{"formula": "Ga2AlAs3", "sg": "Imm2", "case": "+1.6% biaxial strain in the (001) plane, other dimensions held", "xc": "GGA-PBEsol", "calculated minimum direct energy gap [eV]": 0.580}
{"formula": "AgGaSiO4", "sg": "I2_12_12_1", "case": "at 3 GPa", "xc": "GGA-PBEsol", "calculated minimum direct energy gap [eV]": 1.028}
{"formula": "In3ScO6", "sg": "R3", "case": "+1.5% shear strain between [1-100] and [11-20]", "xc": "GGA-PBEsol", "calculated minimum direct energy gap [eV]": 2.056}
{"formula": "ordered ZnS0.8Se0.2", "sg": "I-4m2", "case": "+1.2% biaxial strain in the (001) plane", "xc": "mBJ", "calculated minimum direct energy gap [eV]": 3.421}
{"formula": "MgGeBr6", "case": "2D sheet", "xc": "GLLB-SC", "calculated minimum direct energy gap [eV]": 3.144}
{"formula": "Ge2Si", "sg": "Imm2", "case": "at 4 GPa", "xc": "LAK", "calculated minimum direct energy gap [eV]": 1.582}
{"formula": "rutile-type manganese(II) fluoride", "experimental value": "band gap 9.0 eV (rutile)", "xc": "r²SCAN", "calculated minimum direct energy gap [eV]": 3.075}
{"formula": "ordered Cs0.5K0.5I", "sg": "P-3m1", "xc": "LDA", "calculated minimum direct energy gap [eV]": 3.408}